Computed values

1. pristine Mo(110), surface Mo atom (bonded to H and 10 Mo, and to C and Co of the adsorbate; 0.1 Å above the adsorbate-free surface's top heavy atom) beside intact adsorbed CoCp2, coverage 0.89 × 10¹⁴ cm⁻²: PBEsol ΔSCF on r2SCAN+rVV10 geometries (remark: its lab check passed, but had no case like this; partly dissociated, with a bond stretched by over 18%) Mo 3d5/2 core-level binding energy relative to E_F (calibrated against one experimental peak) 227.84 eV, Mo 3d5/2 BE shift from the substrate signal -0.06 eV